Simulation summary

Calculations on MoIrRh3Ni3 (space group P-4m2) with r²SCAN yield a theoretical energy band gap of 0.0 eV. Calculations on the (110) surface plane of RhNi₃Al₄ intermetallic (space group P4/mmm, No. 123) (10.2 Å film) with HSEsol yield a theoretical energy band gap of 0.0 eV. With HSE, we obtain for the (001) surface of Ca3MgIn (space group Cmcm) (5.4 Å film) a theoretical energy band gap of 0.0 eV. With HISS, we obtain for the (100) surface plane of La₄Pd₂Ag₅ intermetallic (space group P2/m, No. 10) (22.1 Å film) a theoretical energy band gap of 0.0 eV.